Simulation summary

180° domain wall on (100) in ferroelectric orthorhombic Pca2_1 Hf0.5Zr0.5O2 with H substituted for O at the wall (with the tetragonal pattern reversed and the polar layers in register, cations ordered in planes that alternate along c, charge +1, defect at (0.25, 0.75, 0.25) of the non-polar parent's cell, 3-fold O site, one defect per 51 Å² of wall) was studied in PBEsol on r²SCAN+rVV10 geometries (remark: not checked against measurements; the two domains differ here, though by symmetry they shouldn't; the wall doesn't stay at some places; the wall slides freely from some places; uncorrected for its images' field, which can attract the wall), where its defect–domain-wall binding energy (positive = attractive) equals 0.331 eV.
an O-site vacancy at the (010)-plane 180° domain wall in Pca2₁ orthorhombic Hf0.5Zr0.5O2 (with the tetragonal pattern reversed and the polar layers in register, which is locally Pbca, cations ordered in planes that alternate along c, charge 0, defect at (0.25, 0.25, 0.25) of the non-polar parent's cell, 4-fold O site, one defect per 53 Å² of wall) was studied in PBEsol on r²SCAN+rVV10 geometries (remark: not checked against measurements), where its defect–domain-wall binding energy (positive = attractive) equals 0.007 eV and its absolute energy difference between the two domains equals 0.030 eV.
Within r²SCAN on r²SCAN+rVV10 geometries, polar orthorhombic Pca2₁ HfO2 with Al on an Hf site paired with a vacant O site at the 180° domain wall on (100) (for a complex in the +1 charge state at (0, 0, 0) and (0.25, -0.25, 0.25) of the nonpolar parent cell, one per 51 Å² of wall, 3-fold oxygen site, tetragonal distortion unreversed, polar layers in registry) (remark: not checked against measurements; the wall slides freely from some places; the fixed cell favours places midway through a step; uncorrected for its images' field, which can attract the wall) is found to have a defect–domain-wall binding energy (positive = attractive) of 0.218 eV.
Zr-for-Ti substitution at the (110) 180° domain wall of tetragonal PbTiO3 (epitaxially strained to SrTiO3 (a and b fixed), charge state q = 0, defect at fractional coordinates (0.5, 0.5, 0.5) of the non-polar parent cell, one defect per 91 Å² of wall) was studied in LDA on r²SCAN+rVV10 geometries (remark: not checked against measurements), where its defect–domain-wall binding energy (positive = attractive) equals 0.098 eV and its absolute energy difference between the two domains equals 0.000 eV.
O_N at the 180° (10-10) domain wall in wurtzite AlN (IDB* (zigzag) domain wall, total defect charge q = +1, one per 185 Å² of wall area) was studied in PBEsol on r²SCAN+rVV10 geometries (remark: not checked against measurements; uncorrected for its images' field, which can attract the wall), where its defect–domain-wall binding energy (positive = attractive) equals 0.131 eV and its absolute energy difference between the two domains equals 0.000 eV.
Within r²SCAN+rVV10, Sc in place of Al at the 180° domain wall on (10-10) in wurtzite AlN (the zigzag inversion boundary IDB*, at -2% biaxial strain across the polar axis, charge 0, one defect per 92 Å² of wall) (remark: not checked against measurements) is found to have a defect–domain-wall binding energy (positive = attractive) of 0.022 eV and an absolute energy difference between the two domains of 0.000 eV.
C in place of N at the 180° domain wall on (21-30) in wurtzite AlN (an IDB* with a kink every 2½ cells, whose step moves those kinks, at +4% biaxial strain across the polar axis, charge -1, one defect per 83 Å² of wall) was studied in r²SCAN on r²SCAN+rVV10 geometries (remark: not checked against measurements; uncorrected for its images' field, which can attract the wall), where its defect–domain-wall binding energy (positive = attractive) equals 0.050 eV and its absolute energy difference between the two domains equals 0.000 eV.